## RhAl [Pm3̄m], migration of the phosphorus interstitial, at the highest saddle for diffusion in three dimensions, P next to 3 Al and 2 Rh, host Al displaced off the lattice sites
r²SCAN results
lower vibrational energy ħω of P perpendicular to the migration path (host atoms fixed): 61 meV
higher vibrational energy ħω of P perpendicular to the migration path (host atoms fixed): 65 meV